L12 PdCu3 (111) | the study of adsorption in BEEF-vdW (on RPBE's structures) | BEEF-vdW ensemble spread of the S* binding energy 0.19 eV
TiCu3 (021) [Pmmn] | the study of adsorption in BEEF-vdW (on RPBE's structures) | BEEF-vdW ensemble spread of the S* binding energy 0.19 eV